First-principles data

r2SCAN shifted to the HSE06 gap predicts that the barium tantalum fluoride BaTaF₇ [P2₁/m, monoclinic] has a n(0) of 1.55, an electronic part of the relative permittivity (ε_el) of 2.41, a n at 589 nm of 1.56, an optical birefringence (λ → ∞) of 0.013, a birefringence value (Δn) at λ = 589 nm of 0.014 and an Abbe number of 80.